Computed values

Crystal	Space group	System	Theory	Remark	Result
hexagonal TaWCo4	P6_3mc, No. 186	-	r2SCAN+rVV10	-	density of states within about 0.4 eV of the Fermi energy 1.354 states/eV per atom
tetragonal CaAu6Ge2	P4/mmm, No. 123	neutral Ca self-interstitial, simulation box of 36 atoms	DFT (PBEsol)	-	density of states within about 0.4 eV of the Fermi energy 0.311 states/eV per atom
TaCoNiSi3	R3m	In substituting for Si (next to 3 Co and 1 Ni), 1 in 12	DFT (PBEsol)	-	density of states within about 0.4 eV of the Fermi energy 0.248 states/eV per atom
trigonal molybdenum mononitride (MoN)	P3m1, No. 156	N-site As, substituted fraction x = 1/18	r2SCAN meta-GGA	-	density of states within about 0.4 eV of the Fermi energy 0.509 states/eV per atom
orthorhombic Ca7Sn2GeN2	Cmmm, No. 65	-	HSE06 hybrid DFT	-	density of states within about 0.4 eV of the Fermi energy 0.117 states/eV per atom
SnGeIn4Te8	P2/m	-	DFT-LDA	-	density of states within about 0.4 eV of the Fermi energy 0.306 states/eV per atom
SrCu2O3	Cmmm	Ag substituting for Cu, 1 in 12	DFT (PBEsol)	-	density of states within about 0.4 eV of the Fermi energy 0.307 states/eV per atom
orthorhombic PtGaAl4	Fddd, No. 70	neutral Al-on-Ga antisite, simulation box of 24 atoms	HISS	-	density of states within about 0.4 eV of the Fermi energy 0.209 states/eV per atom
hexagonal Ti3Cr2Si3	P6_3/mcm, No. 193	neutral H in an interstitial position, simulation box of 32 atoms	r2SCAN meta-GGA	doubtful: the average over energy may be far from the value at the Fermi level itself, and can even change the other way	density of states within about 0.4 eV of the Fermi energy 0.726 states/eV per atom
tetragonal AgCu5	P4/mmm, No. 123	neutral vacant Cu site (site 1 of 3), simulation box of 54 atoms	r2SCAN meta-GGA	-	density of states within about 0.4 eV of the Fermi energy 0.286 states/eV per atom
triclinic Ta10Nb3	P-1, No. 2	-	HSE06 hybrid DFT	-	density of states within about 0.4 eV of the Fermi energy 1.095 states/eV per atom
monoclinic Ti4TlIn3Sn4	Cm, No. 8	-	r2SCAN meta-GGA	-	density of states within about 0.4 eV of the Fermi energy 0.536 states/eV per atom
cubic YbPtBi	F-43m, No. 216	Pt-site Pd, substituted fraction x = 1/16	DFT (PBEsol)	-	density of states within about 0.4 eV of the Fermi energy 5.618 states/eV per atom
tetragonal LaScGa2	P4/mmm, No. 123	neutral vacant Sc site, simulation box of 32 atoms	r2SCAN meta-GGA	-	density of states within about 0.4 eV of the Fermi energy 0.637 states/eV per atom
rhombohedral Mn3Fe5	R-3m, No. 166	-	DFT-LDA	not the ground state; doubtful	density of states within about 0.4 eV of the Fermi energy 1.587 states/eV per atom
trigonal PdNiCuIn2	P3m1, No. 156	-	DFT (PBEsol)	-	density of states within about 0.4 eV of the Fermi energy 0.509 states/eV per atom
hexagonal Y3InO	P6_3/mmc, No. 194	neutral vacant In site, simulation box of 30 atoms	HSE06 hybrid DFT	-	density of states within about 0.4 eV of the Fermi energy 0.842 states/eV per atom
rhombohedral Ge7Si6C3	R3m, No. 160	-	BLYP	-	density of states within about 0.4 eV of the Fermi energy 0.131 states/eV per atom
monoclinic Y3BiTe2	C2/m, No. 12	Y-site La (site 2 of 2), substituted fraction x = 1/15	DFT (PBEsol)	-	density of states within about 0.4 eV of the Fermi energy 0.465 states/eV per atom
FeAl3Si2	Pbcn	Ni substituting for Fe, 1 in 4	DFT (PBEsol)	-	density of states within about 0.4 eV of the Fermi energy 0.240 states/eV per atom
tetragonal ordered Mg0.8Zn0.2Cu	P4/mmm, No. 123	neutral Mg-on-Zn antisite, simulation box of 40 atoms	DFT (PBEsol)	-	density of states within about 0.4 eV of the Fermi energy 0.286 states/eV per atom
Y6C2N	C2/m	-	r2SCAN+SOC	-	density of states within about 0.4 eV of the Fermi energy 0.692 states/eV per atom
tetragonal YMn2Pd9	P4/mmm, No. 123	-	DFT (PBEsol)	not the ground state	density of states within about 0.4 eV of the Fermi energy 0.818 states/eV per atom; near-EF spin polarization 5.19 %; largest local magnetic moment (spin contribution) 3.899 μ_B
hexagonal Ti5P3	P6_3/mcm, No. 193	-	WC	-	density of states within about 0.4 eV of the Fermi energy 0.865 states/eV per atom
MnCo2Al	Fm-3m	Ni substituting for Mn, 1 in 8	DFT (PBEsol)	-	density of states within about 0.4 eV of the Fermi energy 0.688 states/eV per atom; near-EF spin polarization 50.19 %; net spin magnetisation per cell 31.02 μ_B; largest local magnetic moment (spin contribution) 2.635 μ_B
C11b Cr2Al	I4/mmm	Ag substituting for Cr, 1 in 18	DFT-LDA	-	density of states within about 0.4 eV of the Fermi energy 0.752 states/eV per atom
trigonal Nb2Si3C5	P3m1, No. 156	Si-site Sb (site 3 of 3), doped with 8.33% antimony	HSE06 hybrid DFT	-	density of states within about 0.4 eV of the Fermi energy 0.248 states/eV per atom
MoPt7	I4/mmm	neutral Mo vacancy, 40-atom cell	r2SCAN meta-GGA	-	density of states within about 0.4 eV of the Fermi energy 1.052 states/eV per atom
A15 Nb3Pt	Pm-3n, No. 223	-	r2SCAN+rVV10+SOC	doubtful: the average over energy may be far from the value at the Fermi level itself, and can even change the other way	density of states within about 0.4 eV of the Fermi energy 1.043 states/eV per atom
monoclinic Sc3Rh7P4	C2/m, No. 12	neutral vacant Sc site (14-fold site), simulation box of 28 atoms	r2SCAN meta-GGA	-	density of states within about 0.4 eV of the Fermi energy 0.479 states/eV per atom
triclinic Ba5Bi2P	P-1, No. 2	P-site C, substituted fraction x = 1/4	r2SCAN meta-GGA	-	density of states within about 0.4 eV of the Fermi energy 0.532 states/eV per atom
rhombohedral Ag3GaBi3S8	R-3m, No. 166	neutral Ga self-interstitial, simulation box of 30 atoms	HSE06 hybrid DFT	-	density of states within about 0.4 eV of the Fermi energy 0.081 states/eV per atom